We ran DFT (r2SCAN) on SbInSe2 (Cm) and found that its formation energy is -0.30 eV/atom.
We ran r2SCAN-L on PbHgCa₂ (Fm3̄m) and found that its formation energy is -0.61 eV/atom.